{"compound": "tetragonal ZnGeP2(101) grown on rhombohedral BaTiO3(11-20)", "method": "r²SCAN+rVV10 with HSE06 band edges", "ΔE_v (ZnGeP2 relative to BaTiO3) [eV]": 2.67, "ΔE_c (ZnGeP2 relative to BaTiO3) [eV]": 0.87}
{"compound": "tetragonal CdGeAs2(110) grown on tetragonal InGaP2(112) [zincblende (110)]", "method": "r²SCAN+rVV10 with HSE06 band edges", "remark": "not checked against measurements", "ΔE_v (CdGeAs2 relative to InGaP2) [eV]": 0.45, "ΔE_c (CdGeAs2 relative to InGaP2) [eV]": -0.88}